Within HISS+SOC, the (100) surface of Sr2GeAsSb (P-1) (13.5 Å film) (remark: doubtful: this k-mesh is coarse for a metal) is found to have an EA of 2.86 eV.
Within r2SCAN+D3(BJ)-ATM, ordered Mo0.125W0.875N (Imm2, orthorhombic) (remark: doubtful: it includes the strain energy of another functional's geometry) is found to have an alloy formation enthalpy from the P63/mmc parent compounds MoN and WN of 7.614 meV atom⁻¹.
A Pb dopant on a Cu site (PbCu) (site 2 of 3) in AlGaCu2O4 (Imm2, orthorhombic) (1 in 8) was studied in BLYP (remark: doubtful: it includes the strain energy of another functional's geometry), where its substitution energy equals 1.53 eV.
Within HSE06, a Pt dopant on a Cu site (PtCu) in CuNi3La2As4 (P-4m2, tetragonal) (1 in 4) is found to have a mean density of states in a window of roughly ±0.4 eV centred on EF of 0.282 states/eV per atom.